- Mo(110)-(2×1) with 0.5 ML of O in threefold hollow sites, surface Mo atom (bonded to 2 O and 10 Mo, and to N of the adsorbate; 1.0 Å below the adsorbate-free surface's top heavy atom; one of 2 alike) beside reacted Zr(NEtMe)4 (split into C9H24N3Zr (on Mo and O) and C3H8N (on Mo)), surface concentration Γ = 0.55 nm⁻²: PBEsol ΔSCF on r2SCAN+rVV10 geometries (remark: its lab check passed, but had no case like this; other products may be lower) Mo 3d5/2 binding energy (referenced to the Fermi level, calibrated to one measured line) 228.30 eV, XPS chemical shift of Mo 3d5/2 from the substrate component 0.41 eV